[DFT-LDA] CaPbSe2 (R-3m): elastic Debye temperature = 253.1 K
[PET-MAD-S 1.6 (machine-learned potential)] BaSrTi2O6 (Amm2), -3% biaxial strain in the (001) plane: energy relative to the unstrained cell = 16.50 meV/atom, mean in-plane stress, positive in tension = -5.370 GPa
[GFN1-xTB (tight binding)] Co3NiSi8 (Cmmm), uniaxially strained by +1% along [010]: volume = 13.9 Å³ per atom
[GGA-PBE] Bi2RuTiO6 (Pmm2): calculated band gap = 0.00 eV
[GGA-PBE] HfTiNi2Si4 (Pm): density of states within about 0.2 eV of the Fermi level = 0.575 states/eV per atom
[EAM (force field)] TiNiAl2 (P3m1): bulk modulus = 80 GPa
[vdW-DF-cx] TaRuO4 (P21/c): net magnetic moment = 0.14 μB per atom
[TPSS] SnPd3 (Pm-3m), keeping the CoPd3 lattice: mean Fermi velocity = 2.954 10⁵ m/s